Crystal, Method, Remark, Valence band offset Ev(AlGaAs₂) − Ev(AlInAs₂) [eV], Conduction band offset Ec(AlGaAs₂) − Ec(AlInAs₂) [eV]
"tetragonal AlGaAs₂(100) [zincblende (110)] grown on tetragonal AlInAs₂(112) [zincblende (110)], coincidence cell 3", r2SCAN+rVV10 with HSE06 band edges, not checked against measurements, -0.14, 0.21